Within HSE06-D3(BJ)//r²SCAN+rVV10, the reaction O-BEt2* + NH3 → O-BEt(NH2)* + C2H6 (co-reactant's ligand exchange; following O-H* + BEt3 → O-BEt2* + C2H6; the grafted B is bonded to one O of the surface) on α-cristobalite SiO2(101) with 4.9 single silanols per nm² (1.63 nm² cell) is found to have a vacuum-referenced LUMO level of the slab after the step and desorption of any gaseous product of -1.17 eV.

The reaction Si-H* + TaF5 → Si-TaF4* + HF (ligand exchange on a hydrogen-ended surface) on H-saturated Si(100)-2×1 (two H per dimer, one on each Si) (in-plane supercell area of 1.18 nm²) was studied in r²SCAN+rVV10 (remark: its k-points omit Γ, so the gap may be too wide), where its vacuum-referenced LUMO level of the slab after the step and desorption of any gaseous product equals -3.76 eV.

The reaction Al-N-H* + BCl3 → Al-N-BCl2* + HCl (next cycle's ligand exchange; following N-H* + AlMe3 → N-AlMe2* + CH4 and then N-AlMe2* + NH3 → N-AlMe(NH2)* + CH4 and then N-AlMe(NH2)* + NH3 → N-Al(NH2)2* + CH4; the grafted Al is bonded to one N and two NH2 of the surface) on β-Si3N4(0001) (NH2: 6.0/nm², NH: 6.0/nm²) (in-plane supercell area of 1.50 nm²) was studied in HSE06-D3(BJ)//r²SCAN+rVV10, where its vacuum-referenced LUMO level of the slab after the step and desorption of any gaseous product equals -1.38 eV.